DFT results

With optB86b-vdW, we obtain for a bilayer of WSiGeN4 (N-Ge-N-W-N-Si-N from the bottom) on WSiGeN4 (N-Si-N-W-N-Ge-N from the bottom) in AbBcBbA AbBcBbA stacking (sites lettered from the bottom, anions in capitals) (remark: not checked against measurements) an energy relative to AbBcBbA BcCaCcB stacking of 62.19 meV per unit cell and an interlayer spacing between the facing atomic planes of 3.387 Å.
Calculations on a bilayer of MoSiGeN4 (N-Ge-N-Mo-N-Si-N from the bottom) on WSi2N4 with its upper layer shifted 5/12 of the cell's long diagonal from AbBcBbA AbBcBbA stacking (sites lettered from the bottom, anions in capitals, strained to a common lattice, AbBcBbA BcCaCcB is at 1/3) with r²SCAN+rVV10 (remark: not checked against measurements) yield an energy relative to AbBcBbA BcCaCcB stacking of 8.38 meV per unit cell, an interlayer spacing between the facing atomic planes of 2.959 Å and an electrostatic potential step (vacuum above minus below) of 660.5 mV.
Calculations on a bilayer of MoSiGeN4 (N-Ge-N-Mo-N-Si-N from the bottom) on MoSi2N4 midway between AbBcBbA BcCaCcB and AbBcBbA CaAbAaC stacking (sites lettered from the bottom, anions in capitals, strained to a common lattice) with r²SCAN+rVV10 (remark: not checked against measurements) yield an energy relative to AbBcBbA BcCaCcB stacking of 15.76 meV per unit cell, an interlayer spacing between the facing atomic planes of 3.011 Å and an electrostatic potential step (vacuum above minus below) of 585.0 mV.